| Formula | Space group | System | Theory | Remark | Result |
|---|---|---|---|---|---|
| β-silicon nitride | P63/m | Ti substitutional on Si paired with a P substitutional on Si, lowest formation energy configuration for each q | DFT (r2SCAN) | the supercell may bias an open shell's anisotropy; not checked against measurements | strain derivative of the defect formation energy, dE_f/dε, for biaxial tension in the (001) plane, q = -2, EF at the VBM -341 meV/%; lowest slope of formation energy vs. tensile strain among defect orientations, uniaxial stress along [100], charge -2, Fermi level at the valence band maximum -196 meV/%; formation energy change per unit tensile strain under [100] uniaxial stress, highest value over orientations, q = -2, EF at the valence band maximum -49 meV/% |
| beta-Ga2O3 | C2/m | Fe on Ga's site next to Mg on Ga's site, in its lowest form at each charge | DD-r²SCAN | the supercell may bias an open shell's anisotropy; not checked against measurements | strain derivative of the defect formation energy, dE_f/dε, for biaxial tension in the (001) plane, q = -1, EF at the VBM -94 meV/%; strain derivative of the defect formation energy under uniaxial tension along [100], charge state -1, Fermi level at the VBM -25 meV/% |
| zircon-type hafnium orthosilicate | - | N substitutional on O paired with a La substitutional on Hf, lowest formation energy configuration for each q | DD-r²SCAN | the pair may not be bound; the supercell may bias an open shell's anisotropy; not checked against measurements | strain derivative of the defect formation energy, dE_f/dε, for biaxial tension in the (001) plane, q = -1, EF at the VBM -428 meV/%; lowest slope of formation energy vs. tensile strain among defect orientations, uniaxial stress along [100], charge -1, Fermi level at the valence band maximum -221 meV/%; formation energy change per unit tensile strain under [100] uniaxial stress, highest value over orientations, q = -1, EF at the valence band maximum -185 meV/% |
| alpha-Al2O3 | R-3c | Y on Al's site next to Zr on Al's site, in its lowest form at each charge | DD-r²SCAN | the supercell may bias an open shell's anisotropy; not checked against measurements | strain derivative of the defect formation energy, dE_f/dε, for biaxial tension in the (001) plane, q = -1, EF at the VBM -889 meV/%; lowest slope of formation energy vs. tensile strain among defect orientations, uniaxial stress along [100], charge -1, Fermi level at the valence band maximum -359 meV/%; formation energy change per unit tensile strain under [100] uniaxial stress, highest value over orientations, q = -1, EF at the valence band maximum -287 meV/% |
| periclase (magnesia) | - | Sc substitutional on Mg paired with a Li substitutional on Mg, lowest formation energy configuration for each q | hybrid DFT (HSE06) | the supercell may bias an open shell's anisotropy; not checked against measurements | minimum dE_f/dε over defect orientations for biaxial tensile strain in the (001) plane, q = +1, EF at the VBM -70 meV/%; largest (most positive) strain derivative of the formation energy among defect orientations, (001) biaxial tension, charge state +1, Fermi level at the valence band maximum -51 meV/%; lowest slope of formation energy vs. tensile strain among defect orientations, uniaxial stress along [110], charge +1, Fermi level at the valence band maximum -39 meV/%; formation energy change per unit tensile strain under [110] uniaxial stress, highest value over orientations, q = +1, EF at the valence band maximum -21 meV/% |
| Cu2O | Pn-3m | Cl on O's site next to N on O's site, in its lowest form at each charge | hybrid DFT (HSE06) | the supercell may bias an open shell's anisotropy; not checked against measurements | minimum dE_f/dε over defect orientations for biaxial tensile strain in the (001) plane, q = +1, EF at the VBM -49 meV/%; largest (most positive) strain derivative of the formation energy among defect orientations, (001) biaxial tension, charge state +1, Fermi level at the valence band maximum -5 meV/%; lowest slope of formation energy vs. tensile strain among defect orientations, uniaxial stress along [110], charge +1, Fermi level at the valence band maximum -29 meV/%; formation energy change per unit tensile strain under [110] uniaxial stress, highest value over orientations, q = +1, EF at the valence band maximum 4 meV/% |
| baddeleyite-type hafnium dioxide | - | O interstitial paired with a Nb substitutional on Hf, lowest formation energy configuration for each q | DFT (r2SCAN) | the supercell may bias an open shell's anisotropy; not checked against measurements | strain derivative of the defect formation energy, dE_f/dε, for biaxial tension in the (001) plane, q = -2, EF at the VBM 43 meV/%; strain derivative of the defect formation energy under uniaxial tension along [100], charge state -2, Fermi level at the VBM -8 meV/% |
| α-quartz SiO2 | P3221 | Ga on Si's site next to interstitial H, in its lowest form at each charge | DD-r²SCAN | the supercell may bias an open shell's anisotropy; not checked against measurements | strain derivative of the defect formation energy, dE_f/dε, for biaxial tension in the (001) plane, q = +1, EF at the VBM -37 meV/%; lowest slope of formation energy vs. tensile strain among defect orientations, uniaxial stress along [100], charge +1, Fermi level at the valence band maximum -35 meV/%; formation energy change per unit tensile strain under [100] uniaxial stress, highest value over orientations, q = +1, EF at the valence band maximum 3 meV/% |
| zirconium orthosilicate | I41/amd | O vacancy paired with a P substitutional on Si, lowest formation energy configuration for each q | DD-r²SCAN | the supercell may bias an open shell's anisotropy; not checked against measurements | slope of the defect formation energy versus biaxial strain in the (001) plane (tensile positive) for charge state 0 20 meV/%; minimum ∂E_form/∂ε over orientations, uniaxial tension along [100] with lateral relaxation, charge state 0 1 meV/%; strain derivative of the defect formation energy for uniaxial stress along [100] (tensile strain positive), charge state 0, maximum over defect orientations 18 meV/% |
| fluorite calcium fluoride | - | Y substitutional on Ca paired with a Na substitutional on Ca, lowest formation energy configuration for each q | DFT (r2SCAN) | the supercell may bias an open shell's anisotropy; not checked against measurements | minimum dE_f/dε over defect orientations for biaxial tensile strain in the (001) plane, q = +1, EF at the VBM -67 meV/%; largest (most positive) strain derivative of the formation energy among defect orientations, (001) biaxial tension, charge state +1, Fermi level at the valence band maximum 13 meV/%; lowest slope of formation energy vs. tensile strain among defect orientations, uniaxial stress along [110], charge +1, Fermi level at the valence band maximum -22 meV/%; formation energy change per unit tensile strain under [110] uniaxial stress, highest value over orientations, q = +1, EF at the valence band maximum 3 meV/% |
| rutile SnO2 | P42/mnm | In on Sn's site next to N on O's site, in its lowest form at each charge | hybrid DFT (HSE06) | the supercell may bias an open shell's anisotropy; not checked against measurements | strain derivative of the defect formation energy, dE_f/dε, for biaxial tension in the (001) plane, q = +3, EF at the VBM -160 meV/%; lowest slope of formation energy vs. tensile strain among defect orientations, uniaxial stress along [100], charge +3, Fermi level at the valence band maximum -53 meV/%; formation energy change per unit tensile strain under [100] uniaxial stress, highest value over orientations, q = +3, EF at the valence band maximum -14 meV/% |
| cubic Y2O3 | Ia-3 | Hf on Y's site next to interstitial O, in its lowest form at each charge | DFT (r2SCAN) | the supercell may bias an open shell's anisotropy; unreliable, as a carrier is only weakly bound; not checked against measurements | minimum dE_f/dε over defect orientations for biaxial tensile strain in the (001) plane, q = -2, EF at the VBM -34 meV/%; largest (most positive) strain derivative of the formation energy among defect orientations, (001) biaxial tension, charge state -2, Fermi level at the valence band maximum -31 meV/%; lowest slope of formation energy vs. tensile strain among defect orientations, uniaxial stress along [110], charge -2, Fermi level at the valence band maximum -31 meV/%; formation energy change per unit tensile strain under [110] uniaxial stress, highest value over orientations, q = -2, EF at the valence band maximum 3 meV/% |